Compound, Theory, Remark, Result
Sb adatom on Ag(100), RPBE, the same calculation in r2SCAN+rVV10 missed its lab check on barriers, "minimum activation energy for surface diffusion by hopping 0.718 eV; adatom–surface atom exchange barrier, E_ex 0.553 eV"
W monomer on Mo(110) with a quarter of the first-layer atoms replaced by Ru, r2SCAN+rVV10, not checked against measurements; the added element's arrangement is assumed, "minimum activation energy for surface diffusion by hopping 1.179 eV; adatom–surface atom exchange barrier, E_ex 1.716 eV"
isolated tantalum adatom on the (111) surface of aluminum subjected to 3% tensile biaxial strain, RPBE, not checked against measurements, "minimum activation energy for surface diffusion by hopping 0.453 eV; adatom–surface atom exchange barrier, E_ex 0.099 eV"
single Ag atom adsorbed on monolayer hexagonal BN, r2SCAN+rVV10, this method missed its lab check on barriers; the search for paths was incomplete, minimum activation energy for surface diffusion by hopping 0.005 eV
Zr adatom on Ta(110), RPBE, the same calculation in r2SCAN+rVV10 missed its lab check on barriers, minimum activation energy for surface diffusion by hopping 0.286 eV
Bi adatom on single-layer 1T-SnS2, rev-vdW-DF2, the same calculation in r2SCAN+rVV10 missed its lab check on barriers, minimum activation energy for surface diffusion by hopping 0.438 eV
isolated manganese adatom on the (111) surface of rhodium subjected to 3% tensile biaxial strain, r2SCAN+rVV10, not checked against measurements; the slab's magnetism may be an artefact, minimum activation energy for surface diffusion by hopping 0.127 eV
isolated molybdenum adatom on the (111) surface of platinum subjected to 3% tensile biaxial strain, r2SCAN+rVV10, not checked against measurements; the slab's magnetism may be an artefact, minimum activation energy for surface diffusion by hopping 0.662 eV
single W adatom on Ti(0001) with both in-plane lattice constants reduced by 1.5%, DFT (PBEsol), not checked against measurements; the program warned about an electronic state; functionals disagree on its spin, minimum activation energy for surface diffusion by hopping 0.202 eV
isolated manganese adatom on the (110) surface of tungsten subjected to 3% tensile biaxial strain, r2SCAN+rVV10, not checked against measurements; functionals disagree on its spin, minimum activation energy for surface diffusion by hopping 0.359 eV
a single Ti adatom on graphene under 3% of biaxial tension, r2SCAN+rVV10, this method missed its lab check on barriers, minimum activation energy for surface diffusion by hopping 0.450 eV
single Co adatom on Ir(111) with both in-plane lattice constants reduced by 3%, r2SCAN+rVV10, not checked against measurements, minimum activation energy for surface diffusion by hopping 0.167 eV
Sn adatom on Os(0001), RPBE, the same calculation in r2SCAN+rVV10 missed its lab check on barriers, minimum activation energy for surface diffusion by hopping 0.098 eV
Zn monomer on bare GaAs(110), r2SCAN+rVV10, this method missed its lab check on barriers; a lower route may have been missed, minimum activation energy for surface diffusion by hopping 0.626 eV; hopping diffusion barrier along the second easiest direction 0.866 eV
Ta adatom on Ru(10-10), RPBE, the same calculation in r2SCAN+rVV10 missed its lab check on barriers; the slab's magnetism may be an artefact, "minimum activation energy for surface diffusion by hopping 0.294 eV; hopping diffusion barrier along the second easiest direction 1.248 eV; adatom–surface atom exchange barrier, E_ex 1.641 eV"
a single Cr adatom on bare InAs(110), r2SCAN+rVV10, "this method missed its lab check on barriers; the adatom is metastable, as it's lower once it enters or rearranges the surface; it may sink or react before it hops; it lies within the top layers, so is no ordinary adatom", minimum activation energy for surface diffusion by hopping 0.380 eV